DFT results

We ran r2SCAN+rVV10 on the (11-20) surface of α (corundum, R-3c) Al2O3 (with water at a chemical potential of -1.5 eV from a free molecule's energy at 0 K, lowest termination found) (remark: not checked against measurements) and found that its water coverage is 5.6 H2O per nm².